paraelectric hexagonal YGaO3, hole carriers
functional: r2SCAN with spin–orbit coupling
maximum PF/τ at room temperature: 8.8 ×10¹⁰ W/(m K² s)

trigonal BaTa2O6 (barium metatantalate) in P-31m, #162, point defect Cl_O, under the most favorable growth conditions for the defect
functional: r2SCAN with HSE06 band edges
remark: further charges may be stable
defect formation energy E^f for a mid-gap Fermi level: 0.25 eV

monoclinic AgPd2AuO4 in P2/m, #10, recoil-free γ-ray resonance absorption by gold-197
functional: DFT (r2SCAN)
Au quadrupole splitting: -2.91 mm/s
V_zz(Au): -26.8 ×10²¹ V/m²
asymmetry parameter of the electric field gradient at Au: 0.36

cubic Cs2NaHgF6 in Fm-3m, #225
functional: hybrid DFT (HSE06)
largest sphere-integrated Hg moment magnitude: 0.34 Bohr magnetons
largest sphere-integrated F moment magnitude: 0.12 Bohr magnetons

tetragonal La2CoIn in P4/mmm, #123
functional: r2SCAN with spin–orbit coupling
m_orb(La) for M ∥ c: -0.016 Bohr magnetons
m_orb(In) for M ∥ c: -0.003 Bohr magnetons
La orbital magnetic moment (spin quantization axis along a): -0.011 Bohr magnetons

monoclinic ReNClF5 in P2_1/m, #11
functional: r2SCAN+rVV10 shifted to the HSE06 gap
Abbe no.: 16

tetragonal AgCu2SbS4 in I-42m, #121, hole carriers
functional: HSE06 with spin–orbit coupling
maximum PF/τ at room temperature: 13 ×10¹⁰ W/(m K² s)
maximum PF/τ at 600 K: 40 ×10¹⁰ W/(m K² s)
maximum PF/τ at 900 K: 69 ×10¹⁰ W/(m K² s)

monoclinic BiFe2GaO6 in C2/c, #15
functional: r2SCAN with spin–orbit coupling
MAE density: 1.05 MJ/m³
E_MAE: 0.45 meV per magnetic atom

hexagonal BiInO2 in P6_3/mmc, #194, point defect V_In^{0}, indium chemical potential at its upper limit
functional: DFT (r2SCAN)
remark: ends as Bi on In's site beside a vacancy of Bi
formation enthalpy: 2.33 eV

orthorhombic Sr4SbNTe in Cmcm, #63
functional: r2SCAN with spin–orbit coupling
remark: The undoped crystal's own electrons and holes change the coefficient by 10 μV/K or more up to 10¹⁹ per cm³ at 900 K, and the second set's often at heavier doping and lower temperature too. Those values hang on the gap, and on giving electrons and holes the same relaxation time. r2SCAN usually makes a gap too narrow. HSE06 gives these bands a gap of 1.09 eV
intrinsic electrical conductivity in the a direction divided by the relaxation time at room temperature: 2.1e-06 ×10¹⁸ per Ω m s
intrinsic σ/τ along b at room temperature: 6.7e-07 ×10¹⁸ per Ω m s

tetragonal V7Co in I4/mmm, #139
functional: r2SCAN with spin–orbit coupling
m_orb(Co) for M ∥ c: 0.040 Bohr magnetons
Co orbital magnetic moment (spin quantization axis along a): 0.041 Bohr magnetons

monoclinic CaV2O6 (calcium metavanadate) in C2/m, #12, at the r2SCAN geometry
functional: G0W0 from HSE06
calculated bandgap: 5.34 eV

trigonal Sr3NiRh2O9 in P-3m1, #164
functional: DFT (r2SCAN)
Curie point T_c: 451 K

monoclinic La2Fe2C3 in C2/m, #12
functional: DFT (r2SCAN)
remark: The state that began with all its spins parallel has lost its moments, and lies 112 meV per spin above this order in r2SCAN, which is far less than parallel spins do in the model. So its spins don't follow the model, and none of these values can be relied on
T_N: 208 K

rhombohedral CdO (cadmium oxide) in R3m, #160, hole carriers
functional: HSE06 with spin–orbit coupling
maximum PF/τ at room temperature: 12 ×10¹⁰ W/(m K² s)
maximum PF/τ at 600 K: 34 ×10¹⁰ W/(m K² s)
maximum PF/τ at 900 K: 56 ×10¹⁰ W/(m K² s)

tetragonal Sc2Ni9Cu in P4/mmm, #123
functional: r2SCAN with spin–orbit coupling
m_orb(Sc) for M ∥ c: -0.001 Bohr magnetons
Sc orbital magnetic moment (spin quantization axis along a): -0.002 Bohr magnetons

SrAu2Te2 in P-3m1, 197Au Mössbauer spectrum
functional: r2SCAN+rVV10
Au quadrupole splitting: 3.51 mm/s
V_zz(Au): 33.1 ×10²¹ V/m²
asymmetry parameter of the electric field gradient at Au: 0.00

hexagonal BaZn in P6_3/mmc, #194
functional: r2SCAN+rVV10
N_5d(E_F) of Ba in states/(eV·Ba atom): 0.52
N_3d(E_F) of Zn in states/(eV·Zn atom): 0.003

V4Ru5Cu in P4/mmm
functional: r2SCAN with spin–orbit coupling
MAE density: -0.019 MJ/m³
E_MAE: -0.0077 meV per magnetic atom

orthorhombic SrCuNpS3 in Cmcm, #63
functional: DFT (r2SCAN)
asymmetry parameter of the electric field gradient at Sr: 0.94
V_zz(Cu): -1.46 ×10²¹ V/m²
asymmetry parameter of the electric field gradient at Cu: 0.61

CaY2Au2 in P4/mbm
functional: DFT (r2SCAN)
V_zz(Au): -16.4 ×10²¹ V/m²
asymmetry parameter of the electric field gradient at Au: 0.64
Au quadrupolar coupling magnitude: 217 MHz
highest nuclear quadrupole resonance frequency of gold: 116 MHz

hexagonal Hf4AuGaN2 in P-6m2, #187, recoil-free γ-ray resonance absorption by gold-197
functional: DFT (r2SCAN)
Au quadrupole splitting: -5.66 mm/s
V_zz(Au): -53.4 ×10²¹ V/m²
asymmetry parameter of the electric field gradient at Au: 0.00

Mn2Pt9Ga in P4/mmm
functional: r2SCAN with spin–orbit coupling
m_orb(Mn) for M ∥ c: 0.022 Bohr magnetons
Mn orbital magnetic moment (spin quantization axis along a): 0.025 Bohr magnetons

orthorhombic BiAlO3 in Pmc2_1, #26
functional: DFT (r2SCAN)
single-axis rms displacement u_rms (Bi, 298 K): 0.078 Å
single-axis rms displacement u_rms (Al, 298 K): 0.065 Å
single-axis rms displacement u_rms (O, 298 K): 0.079 Å